r²SCAN predicts that Y2Fe3Rh2B4 (Fmmm) has an Y 4d orbital occupancy per atom of 2.0, an EF-referenced center of mass of the occupied Y 4d partial DOS of -3.09 eV, a Fe 3d orbital occupancy per atom of 6.8, an EF-referenced center of mass of the occupied Fe 3d partial DOS of -2.21 eV, a Rh 4d orbital occupancy per atom of 8.2 and an EF-referenced center of mass of the occupied Rh 4d partial DOS of -3.29 eV.